compound; symmetry; case; method; remark; result
gaseous AlH(OEt); -; name: ethoxohydridoaluminium; binary-encounter-Bethe (BEB) theory on G0W0 levels//ωB97X-D3(BJ); not checked against measurements; "⟨σ_ion v⟩ for Maxwellian electrons at kT_e = 2 eV 4.9e-16 m³/s; ⟨σ_ion v⟩ for Maxwellian electrons at kT_e = 3 eV 3.2e-15 m³/s; ⟨σ_ion v⟩ for Maxwellian electrons at kT_e = 5 eV 1.8e-14 m³/s; ⟨σ_ion v⟩ for Maxwellian electrons at kT_e = 10 eV 8.5e-14 m³/s"
an extra H atom in amorphous Ru70Ta30; -; in one cell, at the highest saddle of the easiest endless path, with nearby atoms Ru 1.68, Ta 1.93, Ta 1.94 Å away, without zero-point energy; PBEsol on rescaled r2SCAN geometries; "the same calculation in r2SCAN missed its lab check on diffusion barriers; for H in metallic glasses such barriers are mostly above the measured ones; a learned potential made the glass"; "energy barrier to permeation per permeating atom measured from gas-phase H₂ 0.26 eV; E_a for diffusion 0.53 eV"
baddeleyite (zirconium(IV) oxide); -; Ti_Zr–Y_Zr center, charge 0, spin 1/2, about C1 symmetry, nucleus: Ti with 6 O at 1.85 to 2.14 Å, part of the defect, 2.85 Å from the atom with the most spin; HSE06; "not checked against measurements; a lower, rearranged state exists"; "nuclear quadrupole coupling constant C_Q of ⁴⁷Ti -14.1 MHz; EFG asymmetry parameter η 0.86"
Ga on As's site near the interface of Al2O3 on In0.5Ga0.5As(110); -; 0.7 Å into the In0.5Ga0.5As from interface 1, the upper (110) face of In0.5Ga0.5As against Al2O3, at a site bonded to 1 Al + 2 Ga + 1 In, Fermi level at the VBM of In0.5Ga0.5As, against α-Ga and grey As; r²SCAN; "one site in one model; includes a wider rearrangement of the stack; not checked against measurements"; formation energy (q = +1) 0.34 eV
interfacial O-vacancy–NH complex at the monoclinic HfO₂(001)/amorphous SiO₂ interface; -; 0.2 Å into the monoclinic HfO2 from interface 1; HSE06; "one site in one model; the defect moves or rebonds away from this site; not checked against measurements"; "NH binding energy (positive = bound) vs. the free radical, charge state +2 before and after -0.36 eV; binding energy (positive if bound) relative to a free NH radical (Fermi level at the VBM of monoclinic HfO2) -0.36 eV; binding energy (positive if bound) relative to a free NH radical (Fermi level at mid-gap of monoclinic HfO2) 3.23 eV"
interstitial hydrogen in amorphous indium tin oxide (In:Sn = 9:1); -; mean over sites, Fermi level at the conduction band minimum, against ½H2; HSE06; "a learned potential made the glass; not checked against measurements; some of its traps are shallow in r2SCAN, and may ionise in a larger cell"; defect formation energy, q = -1 1.39 eV
TaAs; I41md; free-standing 4.1 nm thick (001) film, 28 atomic layers, unlike faces with the top one Ta-terminated; r²SCAN; "not checked against measurements; the relaxation wasn't fully converged; magnetic here, unlike the bulk, perhaps spuriously"; "energy per atom relative to the bulk crystal at 0 K 0.117 eV atom⁻¹; excess energy per unit nominal surface area at 0 K 2.21 J/m^2"
Ta at an Nb site in a-NbN; -; mean over sites; PBEsol on r2SCAN geometries; "not checked against measurements; a learned potential made the glass; sites were chosen for an easy hop of the host's atom"; "vacancy binding energy, E_b, with a neighbouring Nb vacancy (positive if attractive) 0.04 eV; jump barrier into an adjacent niobium vacancy 1.60 eV; Q − Q_self for the vacancy hop, with Nb as the self-diffusing atom (barrier difference less binding) 0.02 eV"
wurtzite AlN; P63mc; Mo on Al's site, charge -1, 4 unpaired electrons, no free-carrier scattering, 1e20 defects/cm³; r2SCAN + T-matrix and Boltzmann transport; "this method missed its lab check on dopants that give free carriers; the defect's scattering is probably a little low; leaves out scattering by the defect's spin or reorientation; rough, as an atom is too loosely held to be harmonic"; "κ_L (⊥ c, 300 K) 100 W/(m K); c-axis lattice thermal conductivity κ_L at 300 K 110 W/(m K)"
SiHMe3 adsorbed on bare wurtzite ZnO(10-10); -; coverage 0.75 per nm², reacted: split into SiC3H9 (on O) and H (on Zn), 1 Si-H bond opened; r2SCAN+rVV10; "not checked against measurements; other products may be lower"; reactive adsorption energy from the gas (negative if exothermic) -1.79 eV
bare TiN(100); -; "Cl atom (in Cl2P; bonded to P, and to Ti of the surface; one of 2 alike) of reacted PCl3 (split into Cl2P (on Ti) and Cl (on Ti)), coverage 0.86 per nm²"; r2SCAN ΔSCF on r2SCAN+rVV10 geometries; "not checked against measurements; other products may be lower"; "Cl 2p3/2 binding energy shift relative to Cl bonded to P in gas-phase PCl₃ (work function of the adsorbate-free surface added) -4.10 eV; Cl 2p3/2 BE shift, initial-state part (adsorbate-free surface WF added, reference: Cl bonded to P in gas-phase PCl₃) -1.52 eV; electronic relaxation part of the work-function-corrected chlorine 2p3/2 XPS shift vs. Cl attached to P in PCl₃ vapour (Φ of the adsorbate-free surface added) -2.58 eV"
α-cristobalite SiO₂(101) with a single-silanol surface concentration of 4.9 × 10¹⁴ cm⁻²; -; "reaction O-B(OEt)2* + H2O → O-B(OH)(OEt)* + EtOH (co-reactant's ligand exchange; following O-H* + B(OEt)3 → O-B(OEt)2* + EtOH; the grafted B is bonded to one O of the surface), 1.63 nm² cell"; rev-vdW-DF2//r2SCAN+rVV10; r2SCAN+rVV10 missed its lab check on barriers; "activation energy from the adsorbed state 0.70 eV; TS energy relative to isolated reactants 0.02 eV; reverse barrier from the adsorbed products 0.56 eV; effective activation barrier E_eff (maximum height of any state above any preceding state, desorption included) 1.00 eV"